DFT results

Q: What does DFT (PBEsol) give for Al3AsSb2 [P3m1, trigonal]?
A: The formation energy is -0.18 eV per atom.

Task: estimate the RPA@r2SCAN result for Ca2RhGaN [P4/mmm, tetragonal].
Answer: formation energy -0.47 eV per atom